Calculated properties

Q: What does MACE-MPA-0 (machine-learned potential) give for tetragonal Hg4SSeTe2 (I-4, #82) (remark: without LO-TO splitting)?
A: The ω<sub>max</sub>(Γ) is 204 cm-1.

Q: What does DFT (PBEsol) give for WNi2 (I4/mmm) (remark: without LO-TO splitting)?
A: The ω<sub>max</sub>(Γ) is 262 cm-1.

Q: What does MACE-MPA-0+D3(BJ) (machine-learned potential) give for C<sub>30</sub>H<sub>10</sub>F<sub>6</sub>N<sub>2</sub>O<sub>4</sub>S<sub>2</sub> (P2<sub>1</sub>/c, #14) (external pressure of 2 GPa) (remark: without LO-TO splitting)?
A: The ω<sub>max</sub>(Γ) is 3189 cm-1.

Q: What does DFT (PBEsol) give for Pt<sub>7</sub>V<sub>6</sub> (R-3m, #166) (remark: without LO-TO splitting)?
A: The ω<sub>max</sub>(Γ) is 325 cm-1.

Task: estimate the PET-MAD-S 1.6 (machine-learned potential) result for ordered SnAs<sub>0.5</sub>P<sub>0.5</sub> (Amm2, #38) (remark: without LO-TO splitting).
Answer: ω<sub>max</sub>(Γ) 277 cm-1

Q: What does DFT (PBEsol) give for Au<sub>2</sub>Ba<sub>4</sub>PSb (P2/m, #10) (remark: without LO-TO splitting)?
A: The ω<sub>max</sub>(Γ) is 178 cm-1.

Q: What does DFT (PBEsol) give for Fe2Co3PdNi2 (Cmmm) (remark: without LO-TO splitting)?
A: The ω<sub>max</sub>(Γ) is 286 cm-1.

Task: estimate the DFT (PBEsol) result for NbCu4 (I4/m) (remark: without LO-TO splitting).
Answer: ω<sub>max</sub>(Γ) 249 cm-1

Task: estimate the DFT (PBEsol) result for Ta<sub>4</sub>W<sub>5</sub> (P-3m1, #164) (remark: without LO-TO splitting).
Answer: ω<sub>max</sub>(Γ) 200 cm-1

Task: estimate the rVV10 result for C<sub>12</sub>H<sub>12</sub>S<sub>4</sub> (P2<sub>1</sub>/c, #14) (external pressure of 1 GPa) (remark: doubtful: the cell isn't fully relaxed; without LO-TO splitting).
Answer: ω<sub>max</sub>(Γ) 3033 cm-1

Q: What does BEEF-vdW give for LuGaO3 (Pm-3m) (remark: without LO-TO splitting)?
A: The ω<sub>max</sub>(Γ) is 727 cm-1.

Task: estimate the PET-OMAD-S (machine-learned potential) result for BePb<sub>4</sub>S<sub>3</sub>Se<sub>2</sub> (I4/mmm, #139) (remark: without LO-TO splitting).
Answer: ω<sub>max</sub>(Γ) 682 cm-1

Q: What does PET-OMAD-S (machine-learned potential) give for AsCu<sub>2</sub>In<sub>4</sub>PSe<sub>4</sub> (C222, #21) (remark: without LO-TO splitting)?
A: The ω<sub>max</sub>(Γ) is 312 cm-1.

Task: estimate the PET-OMAD-S (machine-learned potential) result for In<sub>5</sub>Te<sub>6</sub> (C2/m, #12) (remark: without LO-TO splitting).
Answer: ω<sub>max</sub>(Γ) 142 cm-1

Task: estimate the PET-OMat-S (machine-learned potential) result for GaIn4AsP4 (R3m) (remark: without LO-TO splitting).
Answer: ω<sub>max</sub>(Γ) 339 cm-1

Task: estimate the DFT (r2SCAN) result for In<sub>4</sub>Ir<sub>2</sub>Mn (R-3m, #166) (remark: not the ground state; without LO-TO splitting).
Answer: ω<sub>max</sub>(Γ) 199 cm-1

Q: What does PET-OMat-S (machine-learned potential) give for Au<sub>2</sub>Pd<sub>3</sub>Ti (Cmmm, #65) (remark: without LO-TO splitting)?
A: The ω<sub>max</sub>(Γ) is 202 cm-1.

Task: estimate the MACE-MPA-0 (machine-learned potential) result for Cu<sub>4</sub>InPt (P-6m2, #187) (remark: without LO-TO splitting).
Answer: ω<sub>max</sub>(Γ) 220 cm-1

Task: estimate the DFT (PBEsol) result for Al<sub>2</sub>Fe<sub>3</sub>Ga (P-3m1, #164) (remark: without LO-TO splitting).
Answer: ω<sub>max</sub>(Γ) 374 cm-1

Q: What does DFT (PBEsol) give for BaLaO<sub>5</sub>Ti<sub>2</sub> (P4/mmm, #123) (remark: without LO-TO splitting)?
A: The ω<sub>max</sub>(Γ) is 498 cm-1.

Q: What does vdW-DF2 give for HfNAt (Pmmn) (remark: without LO-TO splitting)?
A: The ω<sub>max</sub>(Γ) is 608 cm-1.

Q: What does PET-MAD-S 1.6 (machine-learned potential) give for Ag2AlSbSe4 (Cmme) (remark: without LO-TO splitting)?
A: The ω<sub>max</sub>(Γ) is 345 cm-1.

Q: What does MACE-MPA-0 (machine-learned potential) give for MnCo4Fe4 (I4/mmm) (remark: without LO-TO splitting)?
A: The ω<sub>max</sub>(Γ) is 211 cm-1.

Q: What does DFT (PBEsol) give for B4P3As (I-42m) (-3% uniaxial strain along [001], other dimensions held) (remark: without LO-TO splitting)?
A: The ω<sub>max</sub>(Γ) is 832 cm-1.